## MgPb7SSe7 (P3m1)
PET-MAD-S 1.6 (machine-learned potential) results
remark: doubtful: the cells may differ in a second way, such as a distortion that only some of them made, so their differences needn't come from the stated change; without LO-TO splitting
highest Γ-point phonon frequency: 256 cm^-1

## Ti2VMoN4 (P-6m2)
DFT (PBEsol) results
remark: without LO-TO splitting
highest Γ-point phonon frequency: 636 cm^-1

## LiTiRhPb (F-43m), pressure: 2.5 GPa
r2SCAN meta-GGA results
remark: without LO-TO splitting
highest Γ-point phonon frequency: 390 cm^-1

## BaAg2P2 (I4/mmm)
r2SCAN meta-GGA results
remark: without LO-TO splitting
highest Γ-point phonon frequency: 358 cm^-1